- hydroxylated monoclinic HfO2(001), with 7.6 bridging OH per nm², then modified (OH replaced by Br: 3.8 per nm²), recoil ejection of HfBr from the surface, outward kick normal to the surface on all of HfBr including shared ligands, 5 Hf-O and 1 Br-Hf bonds to the surface, Hf 2.60 Å below the highest atom, A = 1.06 nm², T = 0 K: r²SCAN average Hf-O bond length to the surface before the kick 2.08 Å, bond length d_Br–Hf to the substrate before the impulse 2.71 Å, d_Hf–Br (intragroup, before kick) 2.76 Å, initial net Bader charge of the group 1.91 e, QTAIM charge of the kicked Hf atom prior to the kick 2.56 e, pre-recoil average Bader net charge of the hafnium atoms bonded to it 2.53 e